compound; symmetry; case; theory; remark; surface energy σ [J/m2]
Ca2GeHg(211) slab; Fm-3m, cubic; -; DFT (r2SCAN); -; 0.77
bcc F6S(100) slab; Im-3m, cubic; -; r²SCAN+rVV10; -; 0.08
AlBO3; Cc; (010) surface; DFT (r2SCAN); -; 0.80
B5ThY(11-1) slab; P21/c, monoclinic; -; DFT (r2SCAN); -; 1.61
IrNTc2(0001) slab; P-6m2, hexagonal; -; DFT (r2SCAN); -; 1.64
YBiO3; R3c; (11-20) surface; DFT (r2SCAN); perhaps lowered by a distortion; 0.88
Fe2IrLiO8Rh2(101) slab; P43212, tetragonal; -; r²SCAN+U; -; 1.60
Ta5Nb3O12; P1; (100) surface; DFT (r2SCAN); -; 1.12
NSn2Th(103) slab; P4/nmm, tetragonal; -; DFT (r2SCAN); -; 0.67
HfN4Zr2(110) slab; Imma, orthorhombic; -; DFT (r2SCAN); -; 1.26
BiO2SeY(110) slab; Cmcm, orthorhombic; -; DFT (r2SCAN); -; 0.69
SrPdO3; Pnma; (010) surface; r²SCAN+rVV10; may be polar; 1.48